With LDA, we obtain for FeCo2PtN (P4/mmm, no. 123) (+2% biaxial strain in the (001) plane, other dimensions held) a net magnetic moment μ of 1.15 Bohr magnetons per atom. With optPBE-vdW, we obtain for LaFe2Ga (P63/mmc) (on the lattice of LaFe2Si) a DOS within ~0.2 eV of EF of 0.791 states/eV per atom, a DOS spin polarization near EF of -2.99 % and a maximum local spin moment of 1.368 μ_B. Calculations on Zr2SnSSe5 (Cm, no. 8) (+0.8% biaxial strain in the (001) plane) with HSE06+D3(BJ) yield a calculated band gap Eg of 0.52 eV. Calculations on CsMnVF6 (P312, no. 149) with r2SCAN (remark: doubtful: the run may have ended in a false, metastable or unconverged electronic or spin state) yield an E_form of -3.11 eV atom⁻¹. With M06-2X, we obtain for CuAlS2 (P63/mmc, no. 194) a strong-absorption onset (α = 10 μm⁻¹) of 5.583 eV, a reflectance R at λ = 589 nm of 14.12 %, an optical constant n at 589 nm of 2.204, an optical extinction coefficient at a wavelength of 589 nm of 0.000, an optical constant n at 193 nm of 3.017 and an optical extinction coefficient at a wavelength of 193 nm of 0.630. Experimentally, CuAlS2 (chalcopyrite, I-42d) has a refractive index of 2.4. With SCAN+rVV10, we obtain for Sr2CaRhS6 (P21/c, no. 14) a DOS within ~0.4 eV of EF of 0.423 states/eV per atom. With PBEsol, we obtain for ScInGaAlSe6 (R3) a hole conductivity effective mass (directional harmonic mean) of 0.396 m_e, an arithmetic mean of the Voigt and Reuss shear moduli of 14.54 GPa, a Young's modulus (Voigt–Reuss–Hill average) of 38.89 GPa, a stiffness matrix element C11 of 72.98 GPa and a stiffness matrix element C12 of 35.11 GPa. Calculations on CrGeAl2 (I4/mmm, no. 139) (at 20 GPa) with WC yield a DOS within ~0.4 eV of EF of 0.576 states/eV per atom, a maximum local spin moment of 1.408 μ_B, a magnetocrystalline anisotropy energy (MAE, easy axis positive) of 0.010 meV/atom, a uniaxial magnetocrystalline anisotropy constant Ku (positive for easy axis) of 0.122 MJ/m³ and an atomic orbital magnetic moment (most magnetic element) of -0.021 μ_B. With optB86b-vdW, we obtain for GaSe2 (P1) (+0.8% uniaxial strain along [100]) a calculated band gap Eg of 0.56 eV. With LDA, we obtain for LiH3N3C3O3Cl (R3m) an E_form of -1.08 eV atom⁻¹. With r2SCAN, we obtain for Pd5AuC2 (C2, no. 5) a DOS within ~0.2 eV of EF of 0.309 states/eV per atom. With PET-OMAD-S (machine-learned potential), we obtain for Cd3Zn5S4Se4 (P3m1) an arithmetic mean of the Voigt and Reuss shear moduli of 23.29 GPa, a Young's modulus (Voigt–Reuss–Hill average) of 62.09 GPa, a stiffness matrix element C11 of 92.23 GPa, a stiffness matrix element C12 of 47.17 GPa, a stiffness matrix element C13 of 40.82 GPa and a stiffness matrix element C33 of 117.8 GPa. Calculations on ordered MnS0.5Te0.5 (Pmc21, no. 26) with vdW-DF-C09 yield a mean atomic volume of 25.7 Å³/atom. Calculations on SrSnO3 (P4/mbm) (on the lattice of CaSnO3) with r2SCAN yield an optical transition energy (median) of 10.31 eV. Calculations on Hf3TaAl2C2 (P-3m1) with vdW-DF2 yield a mean atomic volume of 16.8 Å³/atom. With r2SCAN, we obtain for PdNi2In (P4/mmm, no. 123) (+1% biaxial strain in the (001) plane) a mean atomic volume of 14.0 Å³/atom. Calculations on Rb2RuI6 (Fm-3m) with r2SCAN yield a net magnetic moment μ of 0.22 Bohr magnetons per atom. With r2SCAN, we obtain for Ni8AgAu3 (P-6m2) a DOS within ~0.4 eV of EF of 1.169 states/eV per atom, a DOS spin polarization near EF of -70.38 % and a maximum local spin moment of 0.762 μ_B. With r2SCAN, we obtain for Fe5Sn7 (I4mm, no. 107) a net magnetic moment μ of 1.03 Bohr magnetons per atom. Calculations on C16H16N2S4 (P-1, no. 2) (at 4 GPa) with rVV10 yield an electron effective mass of 1.60 m_e. With OFR2, we obtain for CrCoFe6 (I4/mmm) (remark: doubtful) a calculated band gap Eg of 0.00 eV. With r2SCAN, we obtain for ω-Ti (+1% uniaxial strain along [0001]) a unit-cell parameter a of 4.560 Å, a cell parameter along the c axis of 2.852 Å, a density of 4.642 g/cm^3, a nearest-neighbor distance averaged over all atoms of 2.706 Å, a distance from titanium to the closest atom in its first coordination shell of 2.633 Å and a longest center-to-vertex distance in the Ti coordination polyhedron of 2.994 Å. As measured, unstrained Ti (α, hexagonal, P63/mmc) has a density of 4.5 g/cm³. As measured, unstrained Ti (ω, P6/mmm) has a = 4.625, c = 2.813 Å. With PBEsol, we obtain for Lu2ScAlO6 (C2/m) (-3% uniaxial strain along [010]) a calculated minimum direct energy gap of 3.753 eV. Calculations on Mg4CdZnS6 (P2/m, no. 10) with r2SCAN yield a mean atomic volume of 17.9 Å³/atom.